the reaction SiCH3* → CH3* + Si* on Mo(110) precovered with 12.5 C per nm², 1.12 nm² cell
functional: optB88-vdW//rev-vdW-DF2
remark: not checked against measurements; the surface itself rearranges; the layer rearranges into a lower form than its reference; an adsorbed state may be short-lived; the layer has a lower arrangement that the search missed; may include a further rebuilding of the surface
reaction energy (each species adsorbed separately): -0.57 eV

vapor-phase ligand metathesis of WF6 with Al(C2H5)3 giving W(C2H5)F5 and Al(C2H5)2F
functional: ωB97X-D3(BJ)
W-C distance (new bond in the first product): 2.11 Å
W-C Mayer bond order (new bond in the first product): 1.07
Hirshfeld charge on the W in the first product: 0.92 e
Al-F distance (new bond in the second product): 1.67 Å
Al-F Mayer bond order (new bond in the second product): 1.06
Hirshfeld charge on the Al in the second product: 0.63 e

α-quartz SiO2 in P3221, interstitial Na, net spin 0 μB at charge +1 and 1 μB at charge 0
functional: r²SCAN
remark: one charge is never the lowest (negative U); from an extrapolated curve; such values missed their lab check
relaxation energy (charge 0, from the geometry of charge +1): 3.18 eV

a-In2O3, O atom (bonded to 4 In; to 3 In without the defect; 3.40 Å from the defect) at an O vacancy holding one H (charge -1; as H on metal; the missing O was bonded to 3 In; nearest metals In at 1.8 Å, In at 1.9 Å, In at 2.2 Å, In at 3.5 Å and In at 3.5 Å)
functional: r²SCAN
remark: such values missed their lab check; a learned potential made the glass; it may ionize in a larger cell; metals trap two of the electrons, and in HSE06 such forms are almost never as stable as charge +1
quadrupole coupling C_Q of ¹⁷O: -2.76 MHz
field-gradient asymmetry η: 0.85

Sb/TiN(100) (single adatom, bare surface)
functional: RPBE
remark: the same calculation in r2SCAN+rVV10 missed its lab check on barriers; the program warned about an electronic state
hopping diffusion barrier in the easiest direction: 0.692 eV

Si2N2O in Cmc21, F on O's site next to O on N's site, in its lowest form at each charge
functional: HSE06
remark: not checked against measurements
lowest principal value of the elastic dipole (positive if it expands the crystal) (charge 0): -11.9 eV
middle principal value of the elastic dipole (positive if it expands the crystal) (charge 0): -5.9 eV
highest principal value of the elastic dipole (positive if it expands the crystal) (charge 0): 6.5 eV

NiSi2, A step (close-packed, with a square microfacet) on the (111) surface, cubic fluorite, unreconstructed, terrace termination: full Si-Ni-Si layer, step height: one layer, vicinal plane: (113), terrace width: 5.5 Å, edge: second lowest in PBEsol energy at midpoint μ, least coordinated edge atom: Si (CN 5), Si excess over bulk and terraces: 1 per period
functional: PBEsol
remark: such dipoles came out smaller than the few measured ones
step dipole moment per period (positive if it lowers the work function): -0.113 D

product complex of the gas-phase ligand exchange Ir(acac)(cod) + Si2H6 → IrH(cod) + CH3C(O)CHC(CH3)OSiH2SiH3, singlet; acac: acetylacetonate, cod: 1,5-cyclooctadiene
functional: PW6B95-D3(BJ)//ωB97X-D3(BJ)
remark: not checked against measurements
enthalpy at 298 K relative to the separated reactants: -86.0 kJ/mol